formula, symmetry, case, method, remark, result
Cs2SrMnBr6, P-3m1, "neutral Br vacancy, 30-atom cell", hybrid DFT (HSE06), "doubtful: the run may have ended in a false, metastable or unconverged electronic or spin state", calculated largest energy gap near the Fermi level 3.701 eV; calculated energy of the lowest unoccupied state relative to the highest occupied state 0.032 eV; cell spin magnetic moment 14.04 Bohr magnetons; maximum site-projected spin moment 4.660 Bohr magnetons
Ti6NbMoCo4, I4/mmm, -, MACE-MPA-0 (machine-learned potential), -, G_Hill 37.60 GPa; aggregate Young's modulus Y (VRH) 104.5 GPa; ω_max(Γ) of the simulation cell 290.2 cm-1; mixing enthalpy with respect to P4/mmm Ti3MoCo2 and P4/mmm Ti3NbCo2 13.16 meV atom⁻¹; polycrystalline Poisson's ratio ν (Hill average) 0.390; longitudinal wave velocity of the polycrystalline aggregate 5.497 km/s
Sr6IrPt, P-31c, "neutral Sr vacancy, 32-atom cell, from the pure elements", DFT (r2SCAN), -, E_f 2.29 eV
vanadium monoxide, P4/nmm, "(100) facet, 4.2 Å film", r2SCAN+D3(BJ), -, γ_surf 1.91 J m⁻²
Ta2MoPd, P4/mmm, -, r2SCAN-L, -, electronic density of states near the Fermi level (within about 0.2 eV) 0.839 states/eV per atom; Fermi velocity averaged over the Fermi surface 4.137 10⁵ m/s
HfPdCuGa, F-43m, "(110) surface, 4.4 Å film", DFT (LDA), -, electron work function 4.39 eV
ordered In0.5Ga0.5Sb, Pmc2_1, "Al atom occupying an In lattice site, 1 in 8", PET-OMat-S (machine-learned potential), -, ΔE_sub -0.05 eV
CuInSnSe4, I-4, -, hybrid DFT (HSE06), -, mean atomic volume 26.9 A^3/atom
Nb4N5, I4/m, "(110) facet, 14.5 Å film", DFT (r2SCAN), -, electron work function 3.42 eV
MgScSe2, P-3m1, "N atom occupying a Se lattice site (next to 3 Mg and 3 Sc), 1 in 18", DFT (PBEsol), -, electronic density of states near the Fermi level (within about 0.4 eV) 0.320 states/eV per atom
SrH4O2I2, C2/m, "neutral H vacancy, 27-atom cell", hybrid DFT (HSE06), -, mean radial shift ⟨Δr⟩ of the defect's first neighbours (negative if inward) -0.553 Å; largest displacement magnitude among host-lattice atoms 0.658 Å
ZrTi3Ge3Si5, P2, "Al atom occupying a Ge lattice site (next to 2 Ge, 7 Si, 3 Ti and 2 Zr), 1 in 9", GAM, -, electronic density of states near the Fermi level (within about 0.4 eV) 0.395 states/eV per atom
Mg3CdZn2Te3S3, Pm, -, DFT (r2SCAN), -, me* 0.20 m_0
CaPtPdIn, F-43m, "(110) facet, 7.1 Å film", r2SCAN+SOC, -, γ_surf 0.79 J m⁻²
CaNi4Sb2, I4/mcm, "(100) facet, 7.6 Å film", hybrid DFT (HSE06), -, electronic density of states near the Fermi level (within about 0.2 eV) 0.460 states/eV per atom
ScHfZn2, Fm-3m, "(110) facet, 9.3 Å film", DFT (r2SCAN), -, electron work function 4.06 eV
InTeS2, R-3m, "(11-20) surface, 13.2 Å film", DFT (r2SCAN), -, electron work function 4.78 eV
AuAgSn4, C2/m, "Ga atom occupying a Sn lattice site, 1 in 16", r2SCAN+rVV10, -, electronic density of states near the Fermi level (within about 0.4 eV) 0.382 states/eV per atom
Zr3AlCN, P-3m1, -, DFT (LDA), -, electronic density of states near the Fermi level (within about 0.4 eV) 0.381 states/eV per atom
BeCd2O3, Cmc2_1, -, GW (G0W0 from r2SCAN), -, calculated largest energy gap near the Fermi level 1.927 eV; calculated energy of the lowest unoccupied state relative to the highest occupied state 1.927 eV
CeRh2Ge2, I4/mmm, "(100) surface, 4.1 Å film", EV93, -, electron work function 3.63 eV
NiCu3, P4/mmm, "(110) facet, 8.8 Å film", r2SCAN+rVV10, -, γ_surf 2.29 J m⁻²
MgCdZn4O6, Cmmm, -, DFT (PBEsol), doubtful: it relaxed to a cell whose proportions differ from the given one's by over 8%, G_Hill 69.79 GPa; aggregate Young's modulus Y (VRH) 184.3 GPa; ω_max(Γ) of the simulation cell 561.2 cm-1; mixing enthalpy with respect to I4/mmm MgZn2O3 and I4/mmm CdZn2O3 18.34 meV atom⁻¹; polycrystalline Poisson's ratio ν (Hill average) 0.321; longitudinal wave velocity of the polycrystalline aggregate 6.325 km/s
ZnV2O4, I41/amd, "Cr substituting for V, 1 in 8", hybrid DFT (HSE06), -, cell spin magnetic moment 1 Bohr magnetons; maximum site-projected spin moment 2.589 Bohr magnetons